Computed values

At the ωB97M-V//ωB97X-D3(BJ) level, the gas-phase oxygen transfer IrCp + N2O → IrOCp + N2 (remark: this method missed its lab check on activation energies; strong spin-orbit coupling is left out) shows an activation enthalpy at 298 K (from separated reactants, triplet path) of -124.8 kJ/mol.

At the PBE0-D3(BJ)//ωB97X-D3(BJ) level, the vapor-phase abstraction reaction of B(CH₃)₃ with oxygen atoms producing B(CH₂)(CH₃)₂ and OH (remark: the same calculation in ωB97M-V missed its lab check on activation energies) shows an activation enthalpy at 298 K (from separated reactants, triplet path) of -5.4 kJ/mol.

At the r2SCAN-D4//ωB97X-D3(BJ) level, the gas-phase protolysis WOCl4 + CH3CH2OH → WO(CH3CH2O)Cl3 + HCl (remark: the same calculation in ωB97M-V missed its lab check on activation energies) shows an activation enthalpy at 298 K (from separated reactants, singlet path) of -21.0 kJ/mol.

At the r2SCAN-D4//ωB97X-D3(BJ) level, the Rh(CO)₄ + NH₃ abstraction channel of the gas-phase RhH(CO)₄ + NH₂ reaction (remark: the same calculation in ωB97M-V missed its lab check on activation energies) shows an activation enthalpy at 298 K (from separated reactants, doublet path) of -9.4 kJ/mol.